First-principles data

- ligand-exchange pathway from SiBr₄ + BCl₃ to SiBr₃Cl + BBrCl₂ in the gas phase: ωB97M-V//ωB97X-D3(BJ) Eckart tunneling correction factor for the highest transition state at 100 °C 1, Eckart tunneling correction factor for the highest transition state at 200 °C 1, Eckart tunneling correction factor for the highest transition state at 300 °C 1, Eckart tunneling correction factor for the highest transition state at 400 °C 1
- ordered Hf₀.₅Zr₀.₅O₂ (space group Pc, monoclinic), (Al_Zr–Ga_Hf) defect complex, polar orthorhombic phase, Hf and Zr in alternate (001) planes, charge -1, spin 1/2, about C1 symmetry, nucleus: Hf with 7 O at 2.02 to 2.27 Å, 3.23 Å from the atom with the most spin: DD-PBE0 on HSE06 geometries (remark: this charge is never the stable one) Voronoi spin population of the atom -0.002 electrons